{"formula": "BeAg2SnTe4", "sg": "No. 121", "case": "(100) facet, 9.1 Å thin film", "xc": "HSE06", "theoretical direct gap E_g,dir [eV]": 1.035}
{"formula": "BaSrPt", "sg": "No. 156", "case": "(11-20) facet, 4.4 Å thin film", "xc": "HSE06", "remark": "doubtful: the gap is so narrow that the bands may be crossed or inverted", "theoretical direct gap E_g,dir [eV]": 0.330}
{"formula": "KVCl6", "sg": "F-43m", "case": "(110) surface, 17.0 Å film", "xc": "HISS", "theoretical direct gap E_g,dir [eV]": 2.446}
{"formula": "InBiTe2", "sg": "No. 160", "case": "(11-20) facet, 13.1 Å thin film", "xc": "HSE06", "theoretical direct gap E_g,dir [eV]": 1.081}
{"formula": "tungsten ditelluride", "sg": "No. 187", "case": "ultrathin sheet, 2-layer", "xc": "HSE06", "theoretical direct gap E_g,dir [eV]": 1.446, "hole effective mass (harmonic mean over directions) [m_0]": 0.358}
{"formula": "Cs2PbBrI3", "sg": "No. 71", "case": "(100) facet, 8.8 Å thin film", "xc": "HSE06", "theoretical direct gap E_g,dir [eV]": 2.595}
{"formula": "AlAsSiS", "sg": "No. 156", "xc": "HSE06+D3", "theoretical direct gap E_g,dir [eV]": 2.874, "hole effective mass (harmonic mean over directions) [m_0]": 0.542}
{"formula": "YSc2N3", "sg": "No. 11", "case": "(100) facet, 16.9 Å thin film", "xc": "GGA-PBEsol", "theoretical direct gap E_g,dir [eV]": 0.414}
{"formula": "ordered GeS0.5Te0.5", "sg": "No. 11", "case": "(110) facet, 6.6 Å thin film", "xc": "HSE06", "theoretical direct gap E_g,dir [eV]": 1.714}
{"formula": "rubidium pentafluoroantimonate", "sg": "No. 63", "case": "(001) facet, 6.8 Å thin film", "xc": "GGA-PBEsol", "theoretical direct gap E_g,dir [eV]": 4.176}
{"formula": "CaBi2S4", "sg": "No. 166", "xc": "HISS", "theoretical direct gap E_g,dir [eV]": 2.254, "hole effective mass (harmonic mean over directions) [m_0]": 1.501}
{"formula": "ULa2O6", "sg": "P-3m1", "case": "(11-20) surface, 5.9 Å film", "xc": "MGGAC", "theoretical direct gap E_g,dir [eV]": 1.868}
{"formula": "SrAsH", "sg": "No. 11", "xc": "r²SCAN", "theoretical direct gap E_g,dir [eV]": 1.055}
{"formula": "Cs2Pd3S4", "sg": "No. 69", "xc": "HSE06", "theoretical direct gap E_g,dir [eV]": 2.529}
{"formula": "Ta2S3", "sg": "P21/m", "case": "(110) surface, 11.4 Å film", "xc": "HSE03", "remark": "doubtful: the gap is so narrow that the bands may be crossed or inverted", "theoretical direct gap E_g,dir [eV]": 0.111}
{"formula": "InAlPAs", "sg": "Pmm2", "case": "(010) surface, 10.2 Å film", "xc": "r²SCAN", "theoretical direct gap E_g,dir [eV]": 1.655}
{"formula": "copper gallium telluride", "case": "(110)-oriented slab, slab thickness of about 8 Å", "xc": "HSE06", "theoretical direct gap E_g,dir [eV]": 1.911}
{"formula": "Cd3ZnS3Se", "sg": "No. 8", "case": "(010) facet, 10.2 Å thin film", "xc": "GGA-PBEsol", "theoretical direct gap E_g,dir [eV]": 1.729}
{"formula": "Ba6PtS5", "sg": "No. 12", "case": "(010) facet, 20.1 Å thin film", "xc": "HSE12s+SOC", "theoretical direct gap E_g,dir [eV]": 2.560}
{"formula": "ordered Mg0.5Cd0.5S", "sg": "No. 160", "xc": "HISS", "theoretical direct gap E_g,dir [eV]": 3.256}
{"formula": "BaCdOS", "sg": "No. 186", "case": "(11-20) facet, 8.3 Å thin film", "xc": "r²SCAN+D3(BJ)", "theoretical direct gap E_g,dir [eV]": 2.555}
{"formula": "ordered PbSe0.8Te0.2", "sg": "No. 139", "xc": "HISS", "theoretical direct gap E_g,dir [eV]": 0.729}
{"formula": "In2Sb4Se4Te5", "sg": "Cm", "case": "sheet, 2 layers", "xc": "HSEsol", "theoretical direct gap E_g,dir [eV]": 0.648}
{"formula": "PH4Br", "sg": "P4/nmm", "case": "sheet, 1 layer", "xc": "TASK", "theoretical direct gap E_g,dir [eV]": 5.890}